{"formula": "IGZO (InGaZnO₄)", "sg": "P2/m, No. 10", "case": "vacant oxygen site, cation-ordered model, O sublattice site surrounded by 1 Ga + 3 In at 2.15 Å on average, spin moment 0 μB at charge +2 and 1 μB at charge +1, higher-energy local minimum at charge +1", "xc": "HSE06", "remark": "one charge is never the lowest (negative U)", "mass-weighted displacement ΔQ between the charge states (+2/+1) [amu^½ Å]": 3.62, "largest displacement of an atom between the charge states (+2/+1) [Å]": 0.24}
{"formula": "amorphous SiO₂ surface with Si-CH₃ species at an areal density of 4.1 nm⁻²", "case": "O atom (bonded to O and Si of the surface) of adsorbed atomic O, adsorption density 0.69 nm⁻²", "xc": "PBEsol ΔSCF on r²SCAN+rVV10 geometries", "remark": "not checked against measurements; one small patch, and a learned potential made the glass; at best metastable, as a reacted form is lower; a bond of the surface opens; less sure, as electrons probably drifted into a level that the hole pulls down", "core-level O 1s binding-energy shift (relative to O bonded to 2 H in gaseous H2O) [eV]": -1.74}